| formula | space group | case | theory | remark | surface energy [J/m²] | experimental value |
|---|---|---|---|---|---|---|
| TiW3 | C2/m | (100) surface, 4.5 Å film | DFT (PBEsol) | - | 3.25 | - |
| stishovite (SiO2) | P42/mnm | (100) surface, 12.6 Å film | DFT-LDA | doubtful: it includes the strain energy of another functional's geometry | 1.63 | SiO2 (amorphous): mean surface energy 0.259 J/m² (296 K, heat of solution) |
| Heusler TiAlRu2 | Fm-3m | (110) surface, 8.5 Å film | DFT (PBE) | doubtful: it includes the strain energy of another functional's geometry | 2.27 | - |
| Sn4As3 (10-11) surface | R-3m, rhombohedral | 3.5 Å film | PET-MAD-S 1.6 (machine-learned potential) | - | 0.55 | - |